When an In atom (bonded to 4 O; to 5 O without the defect; 2.33 Å from the defect) at an O vacancy (charge +2; the missing O was bonded to 3 In and 1 Ga; nearest metals Ga at 2.0 Å, In at 2.3 Å, In at 2.7 Å, In at 2.8 Å and In at 3.1 Å) in amorphous In-Ga oxide (In:Ga = 3:1) is calculated with HSE06 on r²SCAN geometries (remark: such values missed their lab check, which had only other elements; a learned potential made the glass), the ¹¹⁵In NMR quadrupolar coupling parameter C_Q is 254 MHz.
We ran r²SCAN on HSE06 geometries on a barium substitutional on hafnium paired with a tungsten substitutional on hafnium in baddeleyite-type hafnium(IV) oxide (charge -1, spin 1/2, about C1 symmetry, nucleus: W with 6 O at 1.76 to 2.11 Å, part of the defect and with the most spin) and found that its site spin magnetisation (Voronoi-cell integration) is 0.748 electrons.
When the removal of one surface atom as SiCl(g) on initially bare Si(111), with adatoms and rest atoms (2×2), after adsorbing 3.9 HCl per nm² (1.53 nm² cell) is calculated with HSE06//r²SCAN+rVV10 (remark: not checked against measurements; a rebuilt layer, which a real surface needn't reach; an upper bound), the ΔE_removal at the most favorable site found, with any ligands drawn from the surface is 6.07 eV.
When one impact of a neutral 50 eV Ar atom on bare TiN(100) (incident along the normal, aimed at a point 0.1 Å from the middle of the widest gap between the top atoms, on a line that passes 1.40 Å from N at the top and 1.58 Å from N at the top, slab at 0 K, depths below the host's highest atom, negative above it) is calculated with r²SCAN molecular dynamics (remark: one trajectory, not a mean), the potential energy change at 0.8 fs is -0.03 eV, the potential energy change at 5 fs is -0.03 eV, the potential energy change at 9.2 fs is 0.25 eV, the potential energy change at 13.4 fs is 2.04 eV, the potential energy change at 17.8 fs is 8.84 eV and the potential energy change at 22.8 fs is 20.83 eV.